DFT results

monoclinic Sr₈TeSe₃H₈ in C2/m; DD-RSH-CAM; computed band gap: 3.3 eV
Cd4Zn2S3Te3 in P1, neutral S vacancy (next to 3 Cd and 1 Zn), 24-atom cell, from the pure elements; hybrid DFT (HSE06) (remark: doubtful: it includes the strain energy of another functional's geometry); defect formation energy: 3.2 eV
orthorhombic ordered CoAs₀.₂₅Sb₀.₇₅ in Pmm2, Ga incorporated on the Sb sublattice (site 2 of 3), substitution level 1/12; DFT-PBEsol; density of states within about 0.4 eV of the Fermi level: 0.714 states/eV per atom
tetragonal HfRh₄Zn₂Si in P4/mmm, Al incorporated on the Si sublattice, substitution level 1/4; r2SCAN+SOC; density of states within about 0.4 eV of the Fermi level: 0.220 states/eV per atom
tetragonal LaNbPO in P4/nmm, (100) slab, 8.0 Å thick film; DFT (r2SCAN); density of states within about 0.2 eV of the Fermi level: 0.532 states/eV per atom
BaSrInGaO5 in Cm; DFT-PBEsol; energy of mixing from Ba2InGaO5 and Sr2InGaO5 in the Ima2 structure: 9.252 meV/atom
monoclinic Ca₂AlBiO₆ in P2₁/c, (010) slab, 5.6 Å thick film; DFT-PBEsol; electron affinity: 4.2 eV
trigonal ScAg₃Zn₈ in P3m1; DFT (r2SCAN); density of states within about 0.4 eV of the Fermi level: 0.336 states/eV per atom